Calculated properties

1. diffusion of the Si vacancy along the coincidence interface of tetragonal MoSi2(110) with Ta-terminated WC-type TaN(0001), domain-matched at 4:9 surface unit cells, 0.1° twist, TaN carrying strains of 2.8% and 2.5%: RPBE (remark: the same calculation in r2SCAN missed its lab check; an idealized interface) E_seg relative to the same defect in bulk MoSi2 (negative = bound) -1.72 eV
2. diffusion of the Mo self-interstitial along the (211) twin boundary in C11b MoSi2: RPBE (remark: not checked against measurements; the defect's lowest form includes an antisite, and might come apart) E_seg relative to the same defect in bulk MoSi2 (negative = bound) -4.91 eV
3. diffusion of the Si self-interstitial along the coincidence interface of tetragonal MoSi2(110) with Ti-terminated TiN(111), domain-matched at 4:9 surface unit cells, 0.1° twist, TiN carrying strains of 0.9% and 0.6%: DFT (PBEsol) (remark: the same calculation in r2SCAN missed its lab check; an idealized interface) E_seg relative to the same defect in bulk MoSi2 (negative = bound) -2.34 eV
4. diffusion of the Mo vacancy along the coincidence interface of tetragonal MoSi2(110) with N-terminated wurtzite AlN(000-1), domain-matched at 4:9 surface unit cells, 0.1° twist, AlN carrying strains of -2.8% and -3.1%: DFT (PBEsol) (remark: the same calculation in r2SCAN missed its lab check; an idealized interface) E_seg relative to the same defect in bulk MoSi2 (negative = bound) -2.24 eV